Calculated properties

PBEsol ΔSCF on r2SCAN+rVV10 geometries gives a surface Ru atom (bonded to O and 9 Ru, and to C of the adsorbate; 1.1 Å below the adsorbate-free surface's top heavy atom; one of 2 alike) beside intact adsorbed C2H2 on 0.25 ML O(hcp)/Ru(0001)-(2×2) (0.99 nm⁻² coverage) a core-level Ru 3d5/2 binding energy (from the Fermi level, calibrated to one measured line) of 280.10 eV and a core-level Ru 3d5/2 binding-energy shift (relative to the substrate's own line) of 0.11 eV.